Simulation summary

rev-vdW-DF2 run on CHOH adsorbed on the (111) face of iridium already covered with 1.9 cyclopentadienyl ligands per square nanometer, 1.61 nm² cell (remark: this method missed its lab check on clean surfaces; the layer has a lower arrangement that the search missed) finished: formation energy w.r.t. CH4(g) + H2O(g) + H2(g) = 1.09 eV